| crystal | symmetry | system | method | remark | result |
|---|---|---|---|---|---|
| HfS2 | P-6m2 | - | G0W0+BSE | - | binding energy of the lowest direct exciton 0.356 eV |
| SrPbGeSe$_{4}$ | Ama2, no. 40 | +3.6% shear strain between [100] and [010] | HSE | - | computed band gap 2.23 eV |
| C$_{3}$H$_{12}$AlN | R3m, no. 160 | - | HSE06+D3 | - | volume 9.4 Å³ per atom |
| SrHfN2O8 | P-3 | - | GGA-PBEsol | - | computed smallest direct gap 3.972 eV |
| VMnCo$_{4}$Ga$_{2}$ | R3m, no. 160 | R3m order with 25% unlike pairs | PET-OMat-S (machine-learned potential) | - | formation energy -0.24 eV per atom |
| CdZnTe$_{2}$ | P$\bar{4}$m2, no. 115 | +3% uniaxial strain along [110], other dimensions held | HSEsol | - | computed band gap 1.43 eV |
| Zr$_{3}$ScS$_{4}$ | Pm$\bar{3}$m, no. 221 | - | optPBE-vdW | - | formation energy -1.63 eV per atom |
| LaNiO$_{2}$ | R$\bar{3}$m, no. 166 | - | GGA-PBEsol | - | volume 17.5 Å³ per atom |
| α-As2Te3 | C2/m | +3% shear strain between [001] and [010] | PET-OMat-S+D3(BJ) (machine-learned potential) | - | energy relative to the unstrained cell 3.034 meV/atom; shear stress 1.174 GPa |
| YPd4Cu2Si | R-3m | - | HSE | - | density of states within about 0.2 eV of the Fermi level 0.367 states/eV per atom |
| tantalum phosphide | Cmcm, no. 63 | - | TM | - | density of states within about 0.2 eV of the Fermi level 0.465 states/eV per atom; mean Fermi velocity 4.790 10⁵ m/s |
| Al3B4Sb5As2 | Imm2 | - | mBEEF | - | formation energy 0.16 eV per atom |
| TaNbSe$_{8}$ | P422, no. 89 | - | GGA-PBEsol | - | density of states within about 0.2 eV of the Fermi level 0.258 states/eV per atom |
| La$_{4}$PTe$_{2}$Se | P2/m, no. 10 | on the lattice of La4PTe2S | r²SCAN | - | density of states within about 0.2 eV of the Fermi level 0.440 states/eV per atom; shear modulus (Hill average) 36.88 GPa; Young's modulus (Hill average) 94.47 GPa; Poisson's ratio (Hill average) 0.281; longitudinal speed of sound in a polycrystal 4.381 km/s; transverse speed of sound in a polycrystal 2.418 km/s |
| neptunium triiodide | P6$_{3}$/m, no. 176 | - | HSE | not the ground state; doubtful | hole mass (harmonic mean over directions) 2.051 m_e |
| Hf$_{3}$TiFe$_{2}$ | Amm2, no. 38 | on the lattice of Hf3TiRu2 | rVV10 | - | density of states within about 0.2 eV of the Fermi level 1.232 states/eV per atom; spin polarisation near the Fermi level -3.55 %; largest spin moment on one atom 0.601 μB |